{"formula": "BaLa₂Ir", "sg": "R3m, rhombohedral", "xc": "optB88-vdW+SOC", "density of states within about 0.2 eV of the Fermi level [states/eV per atom]": 1.008}
{"formula": "gold", "expt.": "plasma energy 8.6 eV (Drude fit to optical data)", "xc": "LDA", "density of states within about 0.2 eV of the Fermi level [states/eV per atom]": 0.280, "mean Fermi velocity [10⁵ m/s]": 13.49, "Drude plasma energy (mean over directions) [eV]": 9.026, "resistivity times mean free path, ρλ (mean over directions) [10⁻¹⁶ Ω m²]": 8.257}
{"formula": "Mo₃Rh₅", "sg": "Amm2, orthorhombic", "xc": "PBEsol", "remark": "doubtful: the average over energy may be far from the value at the Fermi level itself, and can even change the other way", "density of states within about 0.2 eV of the Fermi level [states/eV per atom]": 0.829}
{"formula": "LaCoIn₅", "sg": "P4/mmm, tetragonal", "xc": "WC", "density of states within about 0.2 eV of the Fermi level [states/eV per atom]": 0.408}
{"formula": "W2PtRu", "sg": "Amm2", "xc": "r²SCAN+SOC", "density of states within about 0.2 eV of the Fermi level [states/eV per atom]": 0.798}
{"formula": "Ta₂Ru₂CN", "sg": "Pm, monoclinic", "xc": "r²SCAN", "density of states within about 0.2 eV of the Fermi level [states/eV per atom]": 0.493, "Drude plasma energy (mean over directions) [eV]": 3.130, "resistivity times mean free path, ρλ (mean over directions) [10⁻¹⁶ Ω m²]": 16.35}
{"formula": "L12 TiIr₃", "case": "(001) biaxial strain, ε = -1%", "xc": "PBEsol", "density of states within about 0.2 eV of the Fermi level [states/eV per atom]": 0.645, "mean Fermi velocity [10⁵ m/s]": 5.037, "energy relative to the unstrained cell [meV/atom]": 4.312, "mean in-plane stress, positive in tension [GPa]": -4.888}
{"formula": "Hf3S5Te", "sg": "P3m1", "xc": "optB88-vdW", "density of states within about 0.2 eV of the Fermi level [states/eV per atom]": 0.207}
{"formula": "Sc₃Ni₂Hg", "sg": "P4/mmm, tetragonal", "case": "in the Sc₃Ni₂Zn lattice", "xc": "BLYP", "density of states within about 0.2 eV of the Fermi level [states/eV per atom]": 0.753}
{"formula": "CoPt₂Pd", "sg": "P4/mmm, tetragonal", "xc": "PBEsol", "density of states within about 0.2 eV of the Fermi level [states/eV per atom]": 1.008, "mean Fermi velocity [10⁵ m/s]": 4.047, "spin polarisation near the Fermi level [%]": -26.26, "shear modulus (Hill average) [GPa]": 105.5, "Young's modulus (Hill average) [GPa]": 277.3, "elastic constant C11 [GPa]": 456.6}
{"formula": "TiAl3-type TaPt₃", "case": "in the VPt₃ lattice", "xc": "r²SCAN+rVV10", "density of states within about 0.2 eV of the Fermi level [states/eV per atom]": 0.343, "mean Fermi velocity [10⁵ m/s]": 5.955}
{"formula": "Zr₂Co₂Ni", "sg": "Immm, orthorhombic", "xc": "r²SCAN", "density of states within about 0.2 eV of the Fermi level [states/eV per atom]": 1.111}
{"formula": "ZrGa₂Si", "sg": "P4/mmm, tetragonal", "case": "in the ZrGa₂Al lattice", "xc": "HSE06", "density of states within about 0.2 eV of the Fermi level [states/eV per atom]": 0.407}
{"formula": "Y₂AlSi₂", "sg": "Immm, orthorhombic", "xc": "LDA (VWN)", "density of states within about 0.2 eV of the Fermi level [states/eV per atom]": 0.497}
{"formula": "Nb₂Cu", "sg": "P2₁/m, monoclinic", "case": "in the V₂Cu lattice", "xc": "r²SCAN+SOC", "density of states within about 0.2 eV of the Fermi level [states/eV per atom]": 0.502}
{"formula": "AlB₂As₂Sb", "sg": "Imm2, orthorhombic", "xc": "LDA", "density of states within about 0.2 eV of the Fermi level [states/eV per atom]": 0.164}
{"formula": "V3Re5", "sg": "P4/mmm", "xc": "LDA", "density of states within about 0.2 eV of the Fermi level [states/eV per atom]": 0.793}
{"formula": "OsOBr₂", "sg": "Immm, orthorhombic", "xc": "HSE06+D3(BJ)", "density of states within about 0.2 eV of the Fermi level [states/eV per atom]": 0.176, "mean Fermi velocity [10⁵ m/s]": 10.12}
{"formula": "L12 TiPt₃", "sg": "Pm-3m, cubic", "case": "+1% strain applied along the [111] axis", "xc": "PBEsol", "density of states within about 0.2 eV of the Fermi level [states/eV per atom]": 0.425, "mean Fermi velocity [10⁵ m/s]": 2.553, "energy relative to the unstrained cell [meV/atom]": 1.777, "uniaxial stress, positive in tension [GPa]": 3.807}
{"formula": "Sc₃Rh₂Ag", "sg": "P4/mmm, tetragonal", "xc": "r²SCAN", "remark": "doubtful", "density of states within about 0.2 eV of the Fermi level [states/eV per atom]": 0.463}
{"formula": "TiCu₂Sn", "sg": "P4/mmm, tetragonal", "case": "in the TiCu₂Ge lattice", "xc": "r²SCAN", "density of states within about 0.2 eV of the Fermi level [states/eV per atom]": 0.602, "mean Fermi velocity [10⁵ m/s]": 3.613, "Drude plasma energy (mean over directions) [eV]": 4.462, "Drude plasma energy (in the basal plane) [eV]": 4.735, "Drude plasma energy (along c) [eV]": 3.859, "resistivity times mean free path, ρλ (mean over directions) [10⁻¹⁶ Ω m²]": 11.44}
{"formula": "TiSTe", "sg": "P-3m1", "case": "-4.5% biaxial strain in the (0001) plane, other dimensions held", "xc": "r²SCAN", "density of states within about 0.2 eV of the Fermi level [states/eV per atom]": 0.466}
{"formula": "As2Al2N3P", "sg": "Pmm2", "xc": "MGGAC", "density of states within about 0.2 eV of the Fermi level [states/eV per atom]": 0.033}
{"formula": "TaNi₆Ga", "sg": "P4/mmm, tetragonal", "xc": "HSE06", "density of states within about 0.2 eV of the Fermi level [states/eV per atom]": 0.130}